Pb₂SnBr₂I₄ [P3m1, no. 156], neutral iodine monovacancy (site 2 of 4), pure-element reservoirs, 36-atom supercell by PET-OMat-S+D3(BJ) (machine-learned potential) → formation energy 2.6 eV
cubic niobium stannide, neutral tin monovacancy, 32-site supercell, μ_Sn at the Sn-rich limit by PET-MAD-S 1.6 (machine-learned potential) → formation energy 4.3 eV